Calculated properties

the third transition state in the aqueous cleavage of the Sc-O bond of Sc(OH)2(H2O)-OSc(OH)2(H2O) (a cluster model of Sc2O3) by HF2⁻, 3 further explicit waters, etchant at 1 mol/L, a path on which the metal first binds the new group; at this point: Sc-O breaks by ωB97M-V/SMD//B3LYP-D4 → WBI of the Sc–O bond to the leaving group 0.07, IAO net charge q(Sc) of the central atom 1.42 e, IAO-derived partial atomic charge on the O being displaced -0.87 e